Compound; Space group; Method; Formation enthalpy [eV/atom]
Ca2Ag5; Ibam; r2SCAN; -0.21